- Mg1 Se2 Zn1 (P-4m2, No. 115), chromium in an interstitial position, an ordered alloy: DD-RSH-CAM (remark: a lower state may be missing; this method missed its lab check on levels) ZPL energy for electron capture by the +2 charge state 2.14 eV, Franck-Condon shift d_FC for capture of an electron by a center of charge +2 0.64 eV, luminescence peak if a centre of charge +2 captures an electron radiatively 1.50 eV, luminescence band width at 300 K for capture of an electron by the defect with charge +2 0.44 eV
- bromellite (BeO), chromium in an interstitial position: DD-RSH-CAM (remark: a lower state may be missing; this method missed its lab check on levels) ZPL energy for electron capture by the +3 charge state 6.52 eV, Franck-Condon shift d_FC for capture of an electron by a center of charge +3 1.67 eV, average phonon energy for electron capture in charge state +3 104 meV, classical electron capture barrier for charge state +3 3.54 eV, luminescence peak if a centre of charge +3 captures an electron radiatively 4.86 eV, luminescence band width at 300 K for capture of an electron by the defect with charge +3 1.00 eV
- Ge4 S3 Se1 (P-1, No. 2), silicon in an interstitial position, an ordered alloy: r²SCAN+rVV10 with HSE06 band edges (remark: a lower state may be missing) zero-phonon transition energy for hole capture by the q = +1 defect 0.87 eV, lattice reorganization energy λ (h⁺ capture, initial q = +1) 0.42 eV, average phonon energy ⟨ħω⟩ for hole trapping at a defect of charge +1 21 meV, HR factor S, lower limit (h⁺ capture, charge state +1) 20.0, classical barrier for nonradiative hole capture in charge state +1 0.13 eV, FWHM at 300 K of the luminescence from hole capture by a centre of charge +1 0.35 eV